Simulation summary

With HSE06 on r2SCAN geometries, we obtain for an In atom (neighbours O at 2.01, 2.11, 2.16 and 2.30 Å; H at 1.75 Å; nearest metal Ga at 3.01 Å; 1.75 Å from the defect) at an O vacancy holding one H (charge -1; as H on metal; the missing O was bonded to 3 In and 1 Zn; nearest metals Zn at 1.6 Å, In at 2.0 Å, In at 2.3 Å, In at 2.5 Å and Ga at 3.6 Å) in amorphous form of InGaZnO$_4$ (remark: such values missed their lab check, which had only other elements; a learned potential made the glass; metals trap two of the electrons, and in HSE06 such forms are almost never as stable as charge +1) an indium-115 quadrupolar coupling C_Q of -294 MHz and an asymmetry parameter η of the electric field gradient tensor of 0.42.